At the PBEsol level, trigonal Li₂MoF₆ (P312) ((0001)-plane biaxial strain: -0.5%) shows a net magnetization of 0.22 μ_B/atom.

At the r²SCAN level, cubic SrCo₃V₄O₁₂ (Im3̄) shows a net magnetization of 0.65 μ_B/atom.

According to N12, rhombohedral MoCo (R3̄m) (remark: not the ground state) has a net magnetization of 0.13 μ_B/atom.

At the r²SCAN level, hexagonal Sr₂NiPd (P6₃/mmc) shows a net magnetization of 0.07 μ_B/atom.